Crystal & Space group & System & Method & Remark & Result \\
\hline
BaSr3O4 & Cmmm & holes & r2SCAN with spin–orbit coupling & - & largest ratio of power factor to scattering time at room temperature 26 ×10¹⁰ W/(m K² s); largest ratio of power factor to scattering time at 600 K 63 ×10¹⁰ W/(m K² s); largest ratio of power factor to scattering time at 900 K 82 ×10¹⁰ W/(m K² s) \\
Tl2CdSnTe4 & I-42m & electrons & HSE06 with spin–orbit coupling & - & largest ratio of power factor to scattering time at room temperature 12 ×10¹⁰ W/(m K² s); largest ratio of power factor to scattering time at 600 K 31 ×10¹⁰ W/(m K² s); largest ratio of power factor to scattering time at 900 K 49 ×10¹⁰ W/(m K² s) \\
tetragonal CuGaI4 & No. 82 & CB electrons & HSE06 with spin–orbit coupling & - & largest ratio of power factor to scattering time at room temperature 10 ×10¹⁰ W/(m K² s); largest ratio of power factor to scattering time at 600 K 25 ×10¹⁰ W/(m K² s); largest ratio of power factor to scattering time at 900 K 33 ×10¹⁰ W/(m K² s) \\
tetragonal BaSrAg2Se2F2 & No. 99 & free holes & HSE06 with spin–orbit coupling & - & maximum S²σ/τ at room temperature for abs(S) ≥ 100 μV/K 5.6 ×10¹⁰ W/(m K² s) \\
monoclinic Sr2Zn(OH)6 & No. 14 & CB electrons & HSE06 with spin–orbit coupling & - & largest ratio of power factor to scattering time at room temperature 2.7 ×10¹⁰ W/(m K² s); largest ratio of power factor to scattering time at 600 K 7.4 ×10¹⁰ W/(m K² s); largest ratio of power factor to scattering time at 900 K 13 ×10¹⁰ W/(m K² s) \\
rhombohedral TeSe2 & No. 166 & CB electrons & r2SCAN with spin–orbit coupling & The undoped crystal's own electrons and holes change the coefficient by 10 μV/K or more up to 10¹⁸ per cm³ at 300 K, up to 10¹⁹ at 600 K and up to 10²⁰ at 900 K, and the second set's often at heavier doping and lower temperature too. Those values hang on the gap, and on giving electrons and holes the same relaxation time. r2SCAN usually makes a gap too narrow. HSE06 gives these bands a gap of 0.32 eV & largest ratio of power factor to scattering time at room temperature 5.1 ×10¹⁰ W/(m K² s); largest ratio of power factor to scattering time at 600 K 14 ×10¹⁰ W/(m K² s); largest ratio of power factor to scattering time at 900 K 23 ×10¹⁰ W/(m K² s) \\
Ba2MgBi2 & Ibam & electrons & r2SCAN with spin–orbit coupling & The undoped crystal's own electrons and holes change the coefficient by 10 μV/K or more up to 10¹⁸ per cm³ at 600 K and up to 10¹⁹ at 900 K, and the second set's often at heavier doping and lower temperature too. Those values hang on the gap, and on giving electrons and holes the same relaxation time. r2SCAN usually makes a gap too narrow. HSE06 gives these bands a gap of 0.51 eV & largest ratio of power factor to scattering time at room temperature 8.2 ×10¹⁰ W/(m K² s); largest ratio of power factor to scattering time at 600 K 25 ×10¹⁰ W/(m K² s); largest ratio of power factor to scattering time at 900 K 44 ×10¹⁰ W/(m K² s) \\
trigonal HfP2O6F2 & No. 164 & CB electrons & HSE06 with spin–orbit coupling & - & largest ratio of power factor to scattering time at room temperature 8.0 ×10¹⁰ W/(m K² s); largest ratio of power factor to scattering time at 600 K 17 ×10¹⁰ W/(m K² s); largest ratio of power factor to scattering time at 900 K 25 ×10¹⁰ W/(m K² s) \\